crystal, symmetry, system, theory, nearest-neighbor distance averaged over all atoms [Å], height difference Δz between the highest and lowest atoms [Å], cell parameter a [Å]
nickel monotelluride, R-3m, "2D form, thickness 1 layer", PBE+D3(BJ), 2.490, 3.765, 3.773